DFT results

OFR2 run on tetragonal Sr-Pd-Zn-In compound Sr₂Pd₄Zn₃In [P4̄m2], neutral Sr monovacancy, supercell of 30 atoms finished: density of states within about 0.4 eV of the Fermi level = 0.374 states/eV per atom